Calculated properties

| compound | symmetry | case | functional | remark | result |
|---|---|---|---|---|---|
| tetragonal MgTaRh$_{2}$ | P4/mmm | cell parameters taken from MgWRh$_{2}$ | optB86b-vdW | - | theoretical band gap 0.00 eV |
| rhombohedral RuCuBi$_{2}$O$_{6}$ | R3 | - | DFT (PBEsol) | not the ground state | energy of formation -1.00 eV per atom |
| cubic BaSrGa$_{4}$ | F$\bar{4}$3m | - | AM05 | - | density of states within about 0.2 eV of the Fermi level 0.563 states/eV per atom |
| Rb4AlGa3Si2Ge2 | Imm2 | +2.4% uniaxial strain along [001] | HSE06 hybrid DFT | - | theoretical band gap 0.60 eV |